With HSE06 (partly with r²SCAN force constants) + T-matrix and Boltzmann transport, we obtain for O_i in aluminum nitride (charge state -2, free-carrier scattering neglected, defect concentration 1 × 10²⁰ cm⁻³, directionally averaged) (remark: the same calculation in r2SCAN missed its lab check on dopants that give free carriers; the defect's scattering is probably a little low) a lattice thermal conductivity (LTC) at T = 200 K of 166 W/(m K), a lattice thermal conductivity (LTC) at T = 400 K of 95.6 W/(m K) and a lattice thermal conductivity (LTC) at T = 600 K of 70.6 W/(m K).

Calculations on Si_i in germanium (electrically neutral, 1x10^20 defects/cc) with HSE06 (partly with r²SCAN force constants) + T-matrix and Boltzmann transport (remark: the same calculation in r2SCAN missed its lab check; from a small supercell, whose images affect the defect strongly) yield a lattice thermal conductivity (LTC) at T = 200 K of 52.0 W/(m K), a lattice thermal conductivity (LTC) at T = 400 K of 29.5 W/(m K) and a lattice thermal conductivity (LTC) at T = 600 K of 21.0 W/(m K).

Calculations on N_i in zinc-blende silicon carbide (uncharged, spin moment 1 μ_B per defect, 1e20 defects per cm³) with HSE06 (partly with r²SCAN force constants) + T-matrix and Boltzmann transport (remark: the same calculation in r2SCAN missed its lab check; leaves out scattering by the defect's spin or reorientation; may not be converged in the phonon mesh; from a small supercell, whose images affect the defect strongly) yield a lattice thermal conductivity (LTC) at T = 200 K of 354 W/(m K), a lattice thermal conductivity (LTC) at T = 400 K of 192 W/(m K) and a lattice thermal conductivity (LTC) at T = 600 K of 136 W/(m K).

With PBEsol (partly with r²SCAN force constants) + T-matrix and Boltzmann transport, we obtain for Cl on O's site in β-Ga2O3 (C2/m) (threefold (two octahedral Ga neighbors) O site, charge +1, no free-carrier scattering, 1e20 defects/cm³, averaged over directions) (remark: the same calculation in r2SCAN missed its lab check on dopants that give free carriers; the defect's scattering is probably a little low) a lattice thermal conductivity (LTC) at T = 200 K of 23.9 W/(m K), a lattice thermal conductivity (LTC) at T = 400 K of 11.2 W/(m K) and a lattice thermal conductivity (LTC) at T = 600 K of 7.44 W/(m K).

With PBEsol (partly with r²SCAN force constants) + T-matrix and Boltzmann transport, we obtain for a B substitutional on Zn in IGZO (R3m, #160) (ordered approximant, 1e20 defects/cc, each with charge +1, excl. free-carrier scattering, directional avg.) (remark: the same calculation in r2SCAN missed its lab check on dopants that give free carriers; the defect's scattering is probably a little low; the real, disordered material conducts heat much less well) a lattice thermal conductivity (LTC) at T = 200 K of 29.7 W/(m K), a lattice thermal conductivity (LTC) at T = 400 K of 13.7 W/(m K) and a lattice thermal conductivity (LTC) at T = 600 K of 8.92 W/(m K).

With r²SCAN + T-matrix and Boltzmann transport, we obtain for Mg_In in cubic indium oxide (1 × 10²⁰ cm⁻³ defects in the +1 charge state on C2 indium sites, excluding phonon scattering by free carriers) (remark: this method missed its lab check on dopants that give free carriers; the defect's scattering is probably a little low) a lattice thermal conductivity (LTC) at T = 200 K of 18.1 W/(m K), a lattice thermal conductivity (LTC) at T = 400 K of 8.63 W/(m K) and a lattice thermal conductivity (LTC) at T = 600 K of 5.91 W/(m K).

Calculations on Te_Si in silicon (q = +2, n_def = 1 × 10²⁰ cm⁻³, no scattering by free carriers) with HSE06 (partly with r²SCAN force constants) + T-matrix and Boltzmann transport (remark: the same calculation in r2SCAN missed its lab check on dopants that give free carriers) yield a lattice thermal conductivity (LTC) at T = 200 K of 101 W/(m K), a lattice thermal conductivity (LTC) at T = 400 K of 58.4 W/(m K) and a lattice thermal conductivity (LTC) at T = 600 K of 42.2 W/(m K).

Calculations on interstitial O in beta-Si3N4 (P63/m) (charge -2, no free-carrier scattering, 1e20 defects/cm³, averaged over directions) with r²SCAN + T-matrix and Boltzmann transport (remark: this method missed its lab check on dopants that give free carriers; the defect's scattering is probably a little low; this method makes the pure crystal's conductivity far too high) yield a lattice thermal conductivity (LTC) at T = 200 K of 174 W/(m K), a lattice thermal conductivity (LTC) at T = 400 K of 85.2 W/(m K) and a lattice thermal conductivity (LTC) at T = 600 K of 58.1 W/(m K).

Calculations on Nb on Ge's site in zinc-blende GeSi (F-43m) (ordered model, charge -1, 2 unpaired electrons, no free-carrier scattering, 1e20 defects/cm³) with PBEsol (partly with r²SCAN force constants) + T-matrix and Boltzmann transport (remark: the same calculation in r2SCAN missed its lab check on dopants that give free carriers; leaves out scattering by the defect's spin or reorientation; from a small supercell, whose images affect the defect strongly; the real, disordered material conducts heat much less well) yield a lattice thermal conductivity (LTC) at T = 200 K of 58.5 W/(m K), a lattice thermal conductivity (LTC) at T = 400 K of 33.8 W/(m K) and a lattice thermal conductivity (LTC) at T = 600 K of 24.9 W/(m K).

With PBEsol (partly with r²SCAN force constants) + T-matrix and Boltzmann transport, we obtain for V_Ga in gallium nitride (charge state -3, free-carrier scattering neglected, defect concentration 1 × 10²⁰ cm⁻³, directionally averaged) (remark: the same calculation in r2SCAN missed its lab check on dopants that give free carriers; the defect's scattering is probably a little low; a lower structure may have been missed; this charge state may not be the stable one) a lattice thermal conductivity (LTC) at T = 200 K of 118 W/(m K), a lattice thermal conductivity (LTC) at T = 400 K of 67.6 W/(m K) and a lattice thermal conductivity (LTC) at T = 600 K of 49.8 W/(m K).

With HSE06 (partly with r²SCAN force constants) + T-matrix and Boltzmann transport, we obtain for H_N in c-boron nitride (q = +2, n_def = 1 × 10²⁰ cm⁻³, no scattering by free carriers) (remark: the same calculation in r2SCAN missed its lab check on dopants that give free carriers; the defect's scattering is probably a little low; from a small supercell, whose images affect the defect strongly; rough, as a distortion around the defect is nearly unstable) a lattice thermal conductivity (LTC) at T = 200 K of 667 W/(m K), a lattice thermal conductivity (LTC) at T = 400 K of 306 W/(m K) and a lattice thermal conductivity (LTC) at T = 600 K of 252 W/(m K).

Calculations on Cl on As's site in cubic BAs (F-43m) (neutral, 2 unpaired electrons, 1e20 defects/cm³) with PBEsol (partly with r²SCAN force constants) + T-matrix and Boltzmann transport (remark: the same calculation in r2SCAN missed its lab check; leaves out scattering by the defect's spin or reorientation; from a small supercell, whose images affect the defect strongly) yield a lattice thermal conductivity (LTC) at T = 200 K of 176 W/(m K), a lattice thermal conductivity (LTC) at T = 400 K of 110 W/(m K) and a lattice thermal conductivity (LTC) at T = 600 K of 88.3 W/(m K).

Calculations on Si on Ge's site in rutile GeO2 (P42/mnm) (neutral, 1e20 defects/cm³, averaged over directions) with PBEsol (partly with r²SCAN force constants) + T-matrix and Boltzmann transport (remark: the same calculation in r2SCAN missed its lab check) yield a lattice thermal conductivity (LTC) at T = 200 K of 69.7 W/(m K), a lattice thermal conductivity (LTC) at T = 400 K of 29.5 W/(m K) and a lattice thermal conductivity (LTC) at T = 600 K of 18.8 W/(m K).

With HSE06 (partly with r²SCAN force constants) + T-matrix and Boltzmann transport, we obtain for Fe on Ga's site in zinc-blende GaAs (F-43m) (neutral, 5 unpaired electrons, 1e20 defects/cm³) (remark: the same calculation in r2SCAN missed its lab check; leaves out scattering by the defect's spin or reorientation; the change in the bonds probably reaches beyond the atoms calculated) a lattice thermal conductivity (LTC) at T = 200 K of 55.4 W/(m K), a lattice thermal conductivity (LTC) at T = 400 K of 28.2 W/(m K) and a lattice thermal conductivity (LTC) at T = 600 K of 18.5 W/(m K).

With r²SCAN + T-matrix and Boltzmann transport, we obtain for Sb_Al in alpha-alumina (R-3c) (charge state +2, free-carrier scattering neglected, defect concentration 1 × 10²⁰ cm⁻³, directionally averaged) (remark: this method missed its lab check on dopants that give free carriers; the defect's scattering is probably a little low) a lattice thermal conductivity (LTC) at T = 200 K of 46.3 W/(m K), a lattice thermal conductivity (LTC) at T = 400 K of 21.4 W/(m K) and a lattice thermal conductivity (LTC) at T = 600 K of 14.7 W/(m K).

With r²SCAN + T-matrix and Boltzmann transport, we obtain for Li_C in diamond (carbon) (Q = +1 e, N_unpaired = 2, off-site relaxation of Li, free-carrier scattering omitted, N_defect = 1 x 10^20 cm^-3) (remark: this method missed its lab check on dopants that give free carriers; leaves out scattering by the defect's spin or reorientation; rough, as an atom is too loosely held to be harmonic) a lattice thermal conductivity (LTC) at T = 200 K of 1210 W/(m K), a lattice thermal conductivity (LTC) at T = 400 K of 516 W/(m K) and a lattice thermal conductivity (LTC) at T = 600 K of 425 W/(m K).